DFT (LDA) run on NbTaO₅ in Pmc2₁, no. 26 finished: energy of mixing from Ta2O5 and Nb2O5 in the Pbam structure = 1.014 meV/atom
DFT-PBEsol run on ordered Ta₁.₅Nb₀.₅O₅ in Pm, no. 6 (remark: doubtful: it includes the strain energy of another functional's geometry) finished: energy of mixing from Ta2O5 and Nb2O5 in the Pbam structure = 0.756 meV/atom
DFT-r2SCAN run on ordered Ta₀.₅Nb₁.₅O₅ in Pm, no. 6 finished: energy of mixing from Ta2O5 and Nb2O5 in the Pbam structure = 0.722 meV/atom